{"formula": "film of Pt(111) (Fm-3m) on Ge2Sb2Te5(0001) (P-3m1)", "xc": "r²SCAN+rVV10", "shortest distance across [Å]": 2.54, "interface dipole [eV]": 1.33}
{"formula": "film of SnO(001) (P4/nmm) on Si(100) (Fd-3m)", "xc": "r²SCAN+rVV10", "shortest distance across [Å]": 2.57, "interface dipole [eV]": -0.866}
{"formula": "F-43m ZnS(110) on Fd-3m C(110)", "xc": "r²SCAN+rVV10", "shortest distance across [Å]": 1.82}
{"formula": "film of TmAu(100) (Pm-3m) on SnO2(100) (P42/mnm), coincidence cell 2", "xc": "r²SCAN+rVV10", "shortest distance across [Å]": 2.01, "interface dipole [eV]": -2.26}
{"formula": "film of Co2MnSi(110) (Fm-3m) on CaZrO3(001) (Pnma), coincidence cell 2", "xc": "r²SCAN+rVV10", "shortest distance across [Å]": 1.90, "interface dipole [eV]": 1.52}
{"formula": "Fm-3m ScSb(100) on Fm-3m CdO(100)", "xc": "r²SCAN+rVV10", "shortest distance across [Å]": 1.97, "interface dipole [eV]": 0.715}
{"formula": "film of YbHg(110) (Pm-3m) on AlSb(110) (F-43m)", "xc": "r²SCAN+rVV10", "shortest distance across [Å]": 2.76, "interface dipole [eV]": -1.02}
{"formula": "film of PtIn2(110) (Fm-3m) on ZnS(110) (F-43m)", "xc": "r²SCAN+rVV10", "shortest distance across [Å]": 2.48, "interface dipole [eV]": -0.311}
{"formula": "film of NdPt2(100) (Fd-3m) on SrSnO3(010) (Pnma)", "xc": "r²SCAN+rVV10", "shortest distance across [Å]": 2.36, "interface dipole [eV]": -0.0724}
{"formula": "Fm-3m ScSe(100) on Fm-3m K2Se(111)", "xc": "r²SCAN+rVV10", "shortest distance across [Å]": 2.81, "interface dipole [eV]": 1.78}
{"formula": "film of Ta(100) (Im-3m) on MgO(100) (Fm-3m)", "xc": "r²SCAN+rVV10", "shortest distance across [Å]": 2.44, "interface dipole [eV]": 2.42}
{"formula": "film of Bi(01-12) (R-3m) on BaSe(100) (Fm-3m)", "xc": "r²SCAN+rVV10", "shortest distance across [Å]": 3.81, "interface dipole [eV]": 0.568}
{"formula": "Immm V3B4(001) on Pm-3m BaSnO3(100)", "xc": "r²SCAN+rVV10", "shortest distance across [Å]": 2.05, "interface dipole [eV]": 0.815}
{"formula": "P42/mnm MoO2(100) on P-3m1 MgI2(0001), fit 2", "xc": "r²SCAN+rVV10", "shortest distance across [Å]": 3.27, "interface dipole [eV]": 0.676}
{"formula": "film of ZrS(001) (P4/nmm) on AlN(10-10) (P63mc)", "xc": "r²SCAN+rVV10", "shortest distance across [Å]": 2.13, "interface dipole [eV]": -0.278}
{"formula": "film of Au(110) (Fm-3m) on CdS(10-10) (P63mc)", "xc": "r²SCAN+rVV10", "shortest distance across [Å]": 2.43, "interface dipole [eV]": 0.0605}
{"formula": "Fm-3m Ag(111) on P-3m1 MgO2H2(0001)", "xc": "r²SCAN+rVV10", "shortest distance across [Å]": 2.38, "interface dipole [eV]": 0.921}
{"formula": "film of Ag(100) (Fm-3m) on CdBr2(0001) (P63mc) [4H polytype]", "xc": "r²SCAN+rVV10", "shortest distance across [Å]": 3.07, "interface dipole [eV]": 0.251}
{"formula": "film of LaS(100) (Fm-3m) on Pd5B2(100) (C2/c)", "xc": "r²SCAN+rVV10", "shortest distance across [Å]": 2.52}
{"formula": "film of TiSi2(010) (Cmcm) on LiF(100) (Fm-3m)", "xc": "r²SCAN+rVV10", "shortest distance across [Å]": 2.29, "interface dipole [eV]": 1.86}
{"formula": "P6/mmm FeSn(0001) on P63mc GaN(10-10)", "xc": "r²SCAN+rVV10", "shortest distance across [Å]": 2.17, "interface dipole [eV]": 0.0642}
{"formula": "film of Tm(0001) (P63/mmc) on CaSe(100) (Fm-3m)", "xc": "r²SCAN+rVV10", "shortest distance across [Å]": 3.12, "interface dipole [eV]": 1.14}
{"formula": "Fm-3m LaTe(100) on Fm-3m MgO(100), fit 2", "xc": "r²SCAN+rVV10", "shortest distance across [Å]": 3.26, "interface dipole [eV]": 0.420}
{"formula": "film of Cu3Al(100) (Pmmn) on CaF2(111) (Fm-3m)", "xc": "r²SCAN+rVV10", "shortest distance across [Å]": 1.89, "interface dipole [eV]": 1.51}